Ti2Ga3 on Cd2SeTe(110) by r2SCAN with HSE06 band edges (remark: this method failed its lab check) => electron barrier -0.22 eV, hole barrier 1.32 eV
film of titanium monosilicide (001) on uranium dinitride (111) by r2SCAN+rVV10 (remark: this method failed a lab check: work of separation) => work of separation 2.84 J/m²
I4/mcm SrS2(100) on Ia-3 La2O3(110) by r2SCAN+rVV10 => work of separation 0.74 J/m², shortest distance across 2.48 Å, interface dipole 1.93 eV
film of triclinic HZO(001) on copper(100) by r2SCAN+rVV10 (remark: this method missed its lab check) => static permittivity of the film's bulk crystal along the normal 15.5, electronic permittivity of the film's bulk crystal along the normal 4.53
P63/mmc Ti2GaN(0001) on Cmcm CaPtO3(110) by r2SCAN+rVV10 => shortest distance across 1.93 Å, interface dipole -0.45 eV
Tl in the Ru matrix (T = 450 K) by r2SCAN => free energy of segregation to grain boundaries -0.992 eV, segregation energy at the deepest site -1.318 eV, volume added per dissolved atom 7.403 Å³
film of strontium titanate (110) on InGaP₂(100) [zincblende (110)] by r2SCAN+rVV10 => work of separation 1.24 J/m², shortest distance across 1.97 Å, interface dipole -1.87 eV
hafnium monosilicide/silicon(111) contact, with Ba segregated at the interface by r2SCAN => interface energy 1.26 J/m²
I4mm Pb2ZrTiO6(110) [perovskite (100)] on P-4m2 Ga2AsP(100) [zincblende (110)] by r2SCAN+rVV10 => work of separation 0.91 J/m², shortest distance across 1.89 Å, interface dipole -1.74 eV
YNiBi(100)/SnF₃(100) heterostructure by r2SCAN+rVV10 with HSE06 band edges => valence offset (film less substrate) 3.80 eV, conduction offset (film less substrate) 0.05 eV
platinum(110) on top of KTbS₂(101̄4) by r2SCAN+rVV10 with HSE06 band edges (remark: this method failed a lab check: a barrier's change between two metals on one substrate; 4f levels left out) => electron barrier 1.31 eV, hole barrier 1.83 eV
NbW gate electrode on hafnium oxide by r2SCAN with HSE06 band edges (remark: a learned potential made the glass; doubtful) => hole barrier 4.092 eV
Sr₂SnS₄(010)/barium zinc oxysulfide (010) heterostructure by r2SCAN+rVV10 with HSE06 band edges => valence offset (film less substrate) 0.40 eV, conduction offset (film less substrate) 0.60 eV
Be₀.₇Y₀.₃O₁.₁₅/molybdenum disulfide monolayer gate stack by r2SCAN with hybrid band edges (remark: a learned potential made the glass; this method failed its lab check) => electron barrier 3.649 eV, hole barrier 1.206 eV
Fm-3m NaI(100) on P21/c La2SiO5(010) by r2SCAN+rVV10 with HSE06 band edges => valence offset (film less substrate) 1.73 eV, conduction offset (film less substrate) -0.04 eV
Pm-3m YB6(110) on Ima2 Sr2In2O5(100) by r2SCAN+rVV10 with HSE06 band edges (remark: this method failed a lab check: a barrier's change between two metals on one substrate) => electron barrier 0.82 eV, hole barrier 1.48 eV
Er₃Si₅/silicon(111) contact, with Ti segregated at the interface by r2SCAN => interface energy 0.24 J/m²
Im-3m Mo(110) on P-4m2 Si3Ge(112) [diamond structure (110)] by r2SCAN+rVV10 (remark: this method failed a lab check: work of separation) => work of separation 3.86 J/m²
Cl as an interstitial at the interface of C49-TiSi2(010) on Si(001), 1.69×10¹⁴ per cm² by r2SCAN (remark: another sort of site lies lower; a lone dopant may differ; an idealized interface; this method failed its lab check) => shift of the electron barrier (doped less clean) 0.18 eV
Zr₅Te₆(101̄1) on top of Ba₂ZrO₄(001) by r2SCAN+rVV10 with HSE06 band edges (remark: this method failed a lab check: a barrier's change between two metals on one substrate) => electron barrier 2.02 eV, hole barrier 2.59 eV
I4/mcm Ba3SiO5(110) on R-3m B6O(01-12) by r2SCAN+rVV10 => work of separation 2.41 J/m², shortest distance across 1.45 Å, interface dipole -3.38 eV
film of silver subfluoride (011̄1) on cesium azide (112) by r2SCAN+rVV10 (remark: this method failed a lab check: work of separation) => work of separation 0.59 J/m²
TiAl-terminated Ti₃AlN(001)/barium(110) interface by r2SCAN+rVV10 => work of separation 1.34 J/m², work of adhesion (at most twice the metal's surface energy) 0.80 J/m², contact angle 0 degrees, spacing 2.99 Å
amorphous CaO on GaN by r2SCAN with hybrid band edges (remark: a learned potential made the glass) => hole barrier 0.582 eV; vs lab value: the interface of GaN with CaO: valence band offset 1 eV (GaN's edge is the higher, film, XPS)